Sc6RuPt5 (space group Cmmm)
functional: r2SCAN
unscreened plasma energy of free electrons: 6.01 eV
least unscreened plasma energy over polarisations: 5.36 eV
lowest plasmon: 11.78 eV
plasmonic quality −ε1/ε2 at 633 nm: 0.66
sunlight absorbed by an opaque piece: 36 %
daylight through a 10 nm film: 48 %

TiTaNiAu (space group No. 99)
functional: r2SCAN
bulk modulus: 190 GPa

Sc3Ga2Al4 (space group No. 12)
functional: r2SCAN
formation energy: -0.5 eV per atom

ZrNb2Al (space group No. 123)
functional: r2SCAN
interband ε2 (0.5 eV): 61
interband ε2 (0.75 eV): 59
interband ε2 (1 eV): 40
interband ε2 (1.25 eV): 31
interband ε2 (1.5 eV): 30
interband ε2 (2 eV): 28